Calculated properties

Y2ZrInO (P4/mmm)
functional: DFT (r2SCAN)
Y-4d N(EF) per eV per Y atom: 0.63
Zr-4d N(EF) per eV per Zr atom: 0.92
In-5s N(EF) per eV per In atom: 0.014
In-5p N(EF) per eV per In atom: 0.11
O-2p N(EF) per eV per O atom: 0.043